Calculated properties

Crystal; Space group; Case; Method; Result
AuCrTe4; P2/m; Au 4f core level, reference: gold, in space group 225; r2SCAN; "BE relative to E_F 84.83 eV; binding energy shift ΔE_B 0.83 eV; core-level shift in the initial-state approximation 0.95 eV; final-state contribution to the core-level shift -0.12 eV"
SrMoO₃ (strontium molybdate(IV)); P4/mmm, #123; Sr(3d) photoemission peak, reference: strontium, in space group 225; r2SCAN; "BE relative to E_F 134.34 eV; binding energy shift ΔE_B 0.14 eV; core-level shift in the initial-state approximation -0.96 eV; final-state contribution to the core-level shift 1.09 eV"
VSb2; I4/mcm; Sb 3d core level, reference: antimony, in space group 166; r2SCAN; "BE relative to E_F 527.99 eV; binding energy shift ΔE_B -0.21 eV; core-level shift in the initial-state approximation -0.19 eV; final-state contribution to the core-level shift -0.01 eV"
ScAgAl; P-6m2; Al 2p core level, reference: aluminium, in space group 225; r2SCAN; "BE relative to E_F 71.85 eV; binding energy shift ΔE_B -0.85 eV; core-level shift in the initial-state approximation -0.90 eV; final-state contribution to the core-level shift 0.05 eV"
Cu3Si; I4/mmm; Cu 2p core level, reference: copper, in space group 225; r2SCAN; "BE relative to E_F 933.57 eV; binding energy shift ΔE_B 0.87 eV; core-level shift in the initial-state approximation 0.86 eV; final-state contribution to the core-level shift 0.01 eV"
D022 titanium trialuminide; -; Ti(2p) photoemission peak, reference: titanium, in space group 194; r2SCAN; "BE relative to E_F 453.48 eV; binding energy shift ΔE_B -0.32 eV; core-level shift in the initial-state approximation -0.36 eV; final-state contribution to the core-level shift 0.04 eV"
BaNiGe; Pnma; Ge 3d core level, reference: germanium, in space group 227; r2SCAN; "BE relative to E_F 28.01 eV; binding energy shift ΔE_B -1.35 eV; core-level shift in the initial-state approximation -0.93 eV; final-state contribution to the core-level shift -0.42 eV"
ScAu₃; Pmmn, #59; Sc(2p) photoemission peak, reference: scandium, in space group 194; r2SCAN; "BE relative to E_F 399.26 eV; binding energy shift ΔE_B 0.96 eV; core-level shift in the initial-state approximation 0.82 eV; final-state contribution to the core-level shift 0.14 eV"
ScHfCo₂Al₄; Amm2, #38; Hf(4f) photoemission peak, reference: hafnium, in space group 194; r2SCAN; "BE relative to E_F 14.46 eV; binding energy shift ΔE_B 0.26 eV; core-level shift in the initial-state approximation 0.18 eV; final-state contribution to the core-level shift 0.08 eV"
MAB phase manganese aluminum boride; Cmmm, #65; Al(2p) photoemission peak, reference: aluminium, in space group 225; r2SCAN; "BE relative to E_F 72.42 eV; binding energy shift ΔE_B -0.28 eV; core-level shift in the initial-state approximation -0.71 eV; final-state contribution to the core-level shift 0.43 eV"
ZrTe; P-6m2; Zr 3d5/2 core level; HSE06; BE relative to E_F 178.99 eV
ZrS (zirconium monosulfide); P4/nmm, #129; Zr(3d5/2) photoemission peak; HSE06; BE relative to E_F 178.68 eV